Ca2 Mg1 O3 (P-3m1), Cu substitutional on Mg, 1 in 4 | MACE-MPA-0 (machine-learned potential) | substitution energy E_sub: 4.63 eV
Al8 As3 P1 Sb4 (Pm), neutral Sb vacancy (site 4 of 4), 32-atom cell, from the pure elements | r2SCAN | E_form: 3.42 eV
Ge2 Ni1 Y1 Zn1 (I-4m2), (100)-oriented surface, 6.0 Å film | HSE06 | work function Φ: 4.13 eV
Al3 In2 Rh1 Y3 (P-62m), (10-10)-oriented surface, 6.2 Å film | optB88-vdW (remark: doubtful) | DOS within ~0.2 eV of EF: 1.008 states/eV per atom
Y3Te2Se (I4/mmm), (110) surface, 11.8 Å film | r2SCAN | mean NN distance: 2.910 angstrom | slab thickness d between the centres of the outermost atoms: 9.893 angstrom | minimum nearest-neighbour distance: 2.816 angstrom
fcc cobalt, (111)-oriented surface, 4.0 Å film | r2SCAN | work function Φ: 4.94 eV [expt.: Co (fcc, Fm-3m): work function = 5 eV]
Al1 As4 In5 Sb2 (P1), neutral As-on-In antisite (site 1 of 5), 24-atom cell, from the pure elements | PBEsol | E_form: 1.48 eV
Cu7 Rh3 (C2/m), (100)-oriented surface, 12.9 Å film | HSEsol (remark: doubtful: it includes the strain energy of another functional's geometry) | surface energy per unit area: 2.31 J/m2
Sn1 Te2 Zn1 (P63mc), nanosheet, 1 layer | rVV10 (remark: doubtful) | CBM depth below vacuum: 4.68 eV
ZrCuSiP (P4/nmm), (100) surface, 5.3 Å film | PBEsol | work function Φ: 4.72 eV
Au2 Pd5 Zn2 (C2/m), neutral Pd vacancy (next to 2 Au, 6 Pd and 4 Zn), 36-atom cell | r2SCAN | mean outward displacement of first-shell atoms from the defect site: -0.055 angstrom | displacement d_max of the most displaced host atom: 0.201 angstrom
Al1 Pt3 (Pm-3m), (311)-oriented surface, 3.5 Å film | HSE06 | calculated band gap Eg: 0.00 eV